DFT results

We ran B1WC on CdZn7O8 in P3m1 and found that its calculated smallest valence-to-conduction band gap at the same k-point is 1.532 eV.
We ran SevenNet-l3i5 (machine-learned potential) on Sn$_{3}$RhCa$_{4}$ in Pmm2 (remark: without LO-TO splitting) and found that its top zone-centre optical mode is 201 cm^-1.
When Ru$_{4}$MnGe$_{3}$ in I4/mmm is calculated with MACE-MPA-0 (machine-learned potential), the E$_{f}$ is -0.28 eV atom⁻¹.
When double perovskite SmNaCs$_{2}$Cl$_{6}$ is calculated with MACE-MPA-0 (machine-learned potential), the average volume per atom is 33.4 Å³ per atom.
We ran DFT (PBEsol) on Mo$_{11}$Nb in Immm and found that its average volume per atom is 15.5 Å³ per atom.
When B2 VRu in Pm-3m is calculated with PBEsol+DMFT, the max. long-lived d moment (PM state) is 0.440 μB, the largest equal-time local magnetic moment of any d shell is 1.890 μB and the effective mass enhancement is 1.380.
When Tl$_{2}$ScLuSe$_{4}$ in P2/m is calculated with r2SCAN meta-GGA, the hole effective mass (harmonic mean over directions) is 0.261 m₀, the isotropic shear modulus μ (Hill approximation) is 28.10 GPa, the VRH-averaged elastic modulus E is 70.32 GPa, the ν (Hill average) is 0.251 and the speed of sound (longitudinal, polycrystalline) is 3.422 km s⁻¹.
When Zn$_{3}$BeSe$_{4}$ in P-43m (uniaxial [001] strain of +3%, laterally clamped) is calculated with MS-B86bl, the electron effective mass m* is 0.14 m₀.